crystal; symmetry; case; theory; remark; result
P at the coincidence interface of Rh(111) with two sheets of graphene; -; one solute atom per 0.81 nm², matched at 13:16 surface cells, rotated by 13.9°, graphene strained by -1.6% and -1.6%; RPBE+D4; "the same calculation in r2SCAN missed its lab check; an idealized interface, with no sites tried inside the graphene; its dispersion energy is unsure; its electronic state is unsure"; change in ideal cleavage energy per impurity atom with the impurity staying on graphene (Rice–Wang, negative if weakening) 5.75 eV
isolated Ag adatom on Mo(100); -; -; transition-state theory on PBEsol; the same calculation in r2SCAN+rVV10 missed its lab check on barriers; "hopping rate per path in the easiest direction at 25 °C 20000 s⁻¹; hopping rate per path in the easiest direction at 100 °C 780000 s⁻¹; hopping rate per path in the easiest direction at 250 °C 5.1e+07 s⁻¹; hopping rate per path in the easiest direction at 400 °C 5.2e+08 s⁻¹"
C6H6(ads) on Si-terminated t-WSi2(112) with preadsorbed Si (14.5 nm⁻²); -; 1.24 nm² surface supercell; optB88-vdW//rev-vdW-DF2; "the same calculation in rev-vdW-DF2 missed its lab check on clean surfaces; the layer rearranges into a lower form than its reference; an adsorbed state may be short-lived; the search may have missed a lower arrangement of the layer"; "Ead (negative = bound) -1.00 eV; coverage-induced change in adsorption energy from the clean surface (positive if weaker) -0.01 eV"
diamond-cubic germanium; Fd-3m; S_Ge, charge +2, defect conc. 1E20 cm-3, w/o free-carrier scattering; HSE06 (partly with r2SCAN force constants) + T-matrix and Boltzmann transport; "the same calculation in r2SCAN missed its lab check on dopants that give free carriers; from a small supercell, whose images affect the defect strongly"; "lattice thermal conductivity κL at room temperature in the mass-only approximation for defect scattering 60.9 W/mK; lattice thermal conductivity at room temperature with defect scattering from force-constant changes only 51.0 W/mK"
gas-phase reaction BBr(NH2)2 + NH3 → B(NH2)3 + HBr; -; -; CCSD(T)//ωB97X-D3(BJ); "the same calculation in ωB97M-V missed its lab check on activation energies; its basis overbinds saddles with such heavy atoms, so the barrier is probably too low"; activation enthalpy at 298 K relative to the separated reactants on the singlet surface 24.0 kJ mol⁻¹
reaction SiH3CH3* → SiH2CH3* + H* on Si-terminated tetragonal MoSi2(112) precovered with 3.6 (Cp) per nm²; -; 1.65 nm² surface supercell; r2SCAN+rVV10//rev-vdW-DF2; "not checked against measurements; the layer rearranges into a higher form than its reference, and a lower one may exist; the search may have missed a lower arrangement of the layer"; ΔrE for separately adsorbed species -0.24 eV
wurtzite aluminum nitride; P63mc; B_Al–V_N center, charge -1, C1 symmetry, local vibrational mode: the only one, mostly of atoms other than the defect's B, in a phonon gap; HSE06 at r2SCAN's lattice; its lab check passed, but had no case like this; harmonic wavenumber 595 1/cm
wurtzite gallium(III) nitride; P63mc; Mn_Ga–V_N center, charge 0, spin 5/2, about Cs symmetry, nucleus: Ga with 4 N at 1.91 to 1.96 Å, 3.19 Å from the atom with the most spin, mean of 2 alike; PBEsol on HSE06 geometries; the isotropic part lacks core polarization; "isotropic hyperfine parameter a(⁶⁹Ga) 11.0 MHz; ⁶⁹Ga anisotropic hyperfine parameter b (A∥ = a + 2b) 0.80 MHz"
wurtzite BeO; P63mc; F on O's site, net spin 1 μB at charge -2 and 0 μB at charge -3, in a metastable form at charge -3; HSE06; one charge is never the lowest (negative U); "generalised configuration coordinate offset ΔQ between the -2 and -3 charge states 2.84 amu^½ Å; largest atomic displacement between the -2 and -3 charge states 0.45 angstrom"
interfacial Zn in the Rh(111)/Al2O3(0001) coincidence interface (alpha polymorph of Al2O3, Al-terminated); -; substitutional at the Rh site under greatest compression, 0.75 nm² per solute, 3:1 supercell matching, rotation 30°, in-plane strain in Al2O3 of -2.2% and -2.2%; r²SCAN; "not checked against measurements; an idealized interface, with no sites tried inside the Al2O3; the cell's two interfaces act on each other across the thin layer; the host has moments that may be an artifact"; segregation energy ΔE_seg from a bulk Rh substitutional site (negative if bound) -0.19 eV
H2O2-induced oxidation in water of the In–P linkage in an In(OH)2(H2O)–PH2 cluster representing InP; -; microsolvated by 3 additional H2O, c(etchant) = 1 mol/L, oxidation in multiple steps; LC-ωPBE-D3(BJ)/SMD//B3LYP-D4; "this method missed its lab check; includes the metal's uptake of water; the metal may hold too few waters"; "Gibbs free energy of TS2 (In–O bond formation) relative to the separated reactants at 25 °C -317.3 kJ mol⁻¹; Gibbs energy of the second intermediate relative to the separated reactants (with the bond whole and a new group other than water on the metal after the oxidant has split, 25 °C) -337.1 kJ/mol; TS3 free energy relative to infinitely separated reactants (In–O bond-forming step with 2 H transfers, T = 25 °C) -299.8 kJ mol⁻¹"
gas-phase reaction SiH2IN(CH3)2 + HI → SiHI2N(CH3)2 + H2; -; -; PW6B95-D3(BJ)//ωB97X-D3(BJ); -; reaction enthalpy ΔHr (298 K) -71.5 kJ mol⁻¹
a Ge dangling bond (backed by two Si and one Ge) near the interface of SiO2 on relaxed Si0.5Ge0.5(001); -; 0.5 Å into the Si0.5Ge0.5 from interface 2, total charge 0, reaction: Ge-H → bare Ge + H in a nearby bond; HSE06; "one path at one site in one model; more than one step, with one saddle converged; this method missed its lab check"; ΔE‡ (forward) 2.26 eV
alpha-aluminum oxide; -; Ga_Al–H_i center, spin-polarized, total moment 0 μB at charge state -1 and 1 μB at charge state -2; HSE06; "from an extrapolated curve; such barriers missed their lab check, and real ones can be far lower"; "classical barrier to electron trapping by the defect in charge state -1, from configuration-coordinate curves 0.31 eV; Marcus barrier for conduction-band electron capture by the -1 charge state 0.30 eV"
hydroxylated monoclinic ZrO2(-111) with 2.3 singly coordinated (terminal) OH, 2.3 bridging OH and 2.3 H2O per nm²; -; reaction O-H* + Sn(NMe2)4 → O-Sn(NMe2)3* + HNMe2 (first ligand exchange), surface cell area 1.33 nm²; transition-state theory on ωB97M-V//r2SCAN+rVV10; "r2SCAN+rVV10 missed its lab check on barriers; a barrierless path may exist; a lower path may exist; the products lie above the transition state"; "log10 of the rate coefficient in s⁻¹ for crossing the barrier out of the adsorbed state at 100 °C 11.7; log10 of the rate coefficient in s⁻¹ for crossing the barrier out of the adsorbed state at 200 °C 11.9; log10 of the rate coefficient in s⁻¹ for crossing the barrier out of the adsorbed state at 300 °C 12.1; log10 of the rate coefficient in s⁻¹ for crossing the barrier out of the adsorbed state at 400 °C 12.2"
a free-standing (101) film of 6 cation layers cut from tetragonal (P42/nmc) ZrO2; -; indexed on a 3.6 × 3.6 × 5.2 Å cell, with 2 H2O taken up on each face, doped with 1 Ti for Zr per 45 Å² cell, dopants in the second cation layer; r2SCAN+rVV10; not checked against measurements; dopant formation energy with rutile TiO2 as source and monoclinic ZrO2 as sink 0.192 eV per Ti